First-principles data

F-terminated bixbyite Y2O3(111) (9.3 F nm⁻²) / r²SCAN ΔSCF on r²SCAN+rVV10 geometries (remark: its lab check passed, but had no case like this; one of several forms of this termination; its calibration, in a metal, may not carry over) / Y 3d5/2 binding energy (interior line, about 4 Å deep, referenced to the vacuum level, calibrated to one measured line) 160.69 eV